{"formula": "methylated amorphous SiO2 (a model of SiOCH), with 2.8 Si-CH3 and 1.4 OH per nm²", "case": "reaction O-H* + PH3 → O-PH2* + H2, 1.45 nm² cell, gas at 10 Pa", "xc": "transition-state theory on ωB97M-V//r²SCAN+rVV10", "remark": "r2SCAN+rVV10 missed its lab check on sticking probabilities; one patch of a glass that a learned potential made; the slab may have a lower form", "Arrhenius activation energy of the reaction from the adsorbed state at 250 °C [eV]": 3.06, "decadic logarithm of the rate coefficient in s⁻¹ for reaction out of the adsorbed state at 250 °C": -18.3, "common logarithm of the rate coefficient for the reverse process (per second) at 250 °C": -15.6, "log10 of the probability of reaction per gas-surface collision at 250 °C": -29.8}